Q: What does r2SCAN meta-GGA give for Ce<sub>Hf</sub> in HfZrO<sub>4</sub> (space group No. 4) (ordered alloy) (remark: this charge state isn't settled)?
A: The shortest Ce–O bond length, q = +1 is 2.11 Å, the off-center displacement of Ce (charge state +1) is 0.10 Å, the shortest Ce–O bond length, q = -1 is 2.21 Å, the off-center displacement of Ce (charge state -1) is 0.12 Å, the shortest Ce–O bond length, q = -3 is 2.23 Å and the off-center displacement of Ce (charge state -3) is 0.26 Å.